* Sr2CdWO6 [P21/c], (011) surface: r2SCAN+rVV10 specific surface energy 1.32 J/m^2